DFT results

| compound | symmetry | method | effective mass of electrons [m_0] |
|---|---|---|---|
| monoclinic ordered CdS0.75Se0.25 | Pm | PBE | 0.11 |